Computed values

crystal  space group  case  method  remark  result
2H-molybdenum diselenide  No. 194  Ni dopant on a Mo site (Ni(Mo))  hybrid DFT (HSE06)  -  shortest Ni–Se bond length, q = +1 2.33 angstrom; Ni off-site displacement, q = +1 0.42 angstrom; shortest Ni–Se bond length, q = 0 2.31 angstrom; Ni off-site displacement, q = 0 0.62 angstrom; shortest Ni–Se bond length, q = -1 2.30 angstrom; Ni off-site displacement, q = -1 0.64 angstrom
aluminum  No. 225  Re randomly substituted for Al, N_defects/N_sites = 12.0/100  DFT (PBEsol)  -  g(EF), electronic density of states per atom at the Fermi level 0.40 states/(eV atom)
amorphous Ga-Zn-O with Ga:Zn = 1:5  -  Zn atom (bonded to 4 O at 1.95 to 2.04 Å), sample 5, generated by quenching, no defect introduced  r2SCAN with semicore states  such values missed their lab check; a learned potential made the glass  nuclear quadrupole coupling constant C_Q of ⁶⁷Zn -17.4 MHz
4H-silicon carbide  -  Ga–F complex (Ga(Si)–F(C)), 4H polytype, charge +1, spin 1/2, on the hexagonal site of Si and the quasi-cubic site of C, about C1 symmetry, nucleus: Si with 4 C at 1.84 to 1.90 Å, 3.14 Å from the atom with the most spin  DD-PBE0 on HSE06 geometries  this charge is never the stable one  spin density integrated over the atom's Voronoi cell 0.016 electrons
C-type yttria  -  N–Al complex (N(O)–Al(Y)), charge 0, spin 1/2, on the Y site with 6 O at a mean 2.28 Å, about C1 symmetry, nucleus: O with 4 Y at 2.22 to 2.31 Å, 4.69 Å from the atom with the most spin  DD-PBE0 on HSE06 geometries  -  ¹⁷O hyperfine coupling (Axx + Ayy + Azz)/3 -3.73 MHz; anisotropic part b of the ¹⁷O hyperfine interaction (A∥ = a_iso + 2b) -1.25 MHz; spin density integrated over the atom's Voronoi cell 0.006 electrons
O-deficient orthorhombic Pca2_1 Hf0.5Zr0.5O2 with uncompensated vacancies on 3.12% of the O sites  -  coherent with the (111) plane of the polar phase at +2% biaxial strain, in its own most stable orientation, one SQS supercell (Hf16Zr16O62)  r2SCAN+rVV10  -  cell volume normalized per cation site 34.16 Å³; average in-plane stress (positive = tensile, negative = compressive) 6.8 GPa
zincblende indium(III) phosphide  No. 216  H–N complex (H(i)–N(P)), charge 0, spin 1/2, about C3v symmetry, nucleus: P with 4 In at 2.56 to 2.57 Å, 8.77 Å from the atom with the most spin, mean of 6 alike  hybrid DFT (HSE06)  the isotropic part lacks core polarization  isotropic hfcc a(³¹P) 5.60 MHz; axial hyperfine parameter b of phosphorus-31 (with A∥ = a + 2b) 0.52 MHz
wurtzite AlN  P63mc  B on Al's site next to Hf on Al's site, charge 0, spin 1/2, about C1 symmetry, nucleus: Hf with 5 N at 2.06 to 2.82 Å, part of the defect and with the most spin  PBEsol on HSE06 geometries  -  spin density integrated over the atom's Voronoi cell 0.340 electrons